Calculated properties

F/NH-terminated a-Si3N4 (4.3 F/nm², 4.3 NH/nm²), etch step (*N)2(*NH)SiF + HF(g) + HF(g) → (*N)(*NH)SiF2 + *NH + HF(g) (HF breaking the Si-N back bond (to *N), with a second HF as the proton's relay), at the Si that starts bonded to F at 1.59, N at 1.69, N at 1.80 and N at 1.84 Å, whose 1.80 Å bond breaks, 1.16 nm² cell; RPBE//r²SCAN+rVV10 (remark: not checked against measurements; one patch of a glass that a learned potential made; one site of one small amorphous model; the surface is metastable, as it has a lower form); co-adsorption energy of the two reactant molecules (negative if bound): -0.56 eV; reaction energy E_rxn (separated reactants to separated products, best of the sites sampled): -1.71 eV
(101) surface of α-cristobalite SiO2 bearing 2.4 trimethylsiloxy and 2.4 OH groups per nm², etch step (*O)Si(CH3)3 + HF(g) + MeOH(g) → (*O)SiF(CH3)2 + CH3OH(g) + CH4(g) (HF replacing CH3, with MeOH as the proton's relay), 1.63 nm² cell; ωB97M-V//r²SCAN+rVV10 with a CCSD(T) cluster correction (remark: not checked against measurements); co-adsorption energy of both molecules before reaction (negative if bound): -1.21 eV; E_rxn, isolated reactants to isolated products: -1.78 eV; reaction energy with products still adsorbed, relative to the separated reactants: -2.71 eV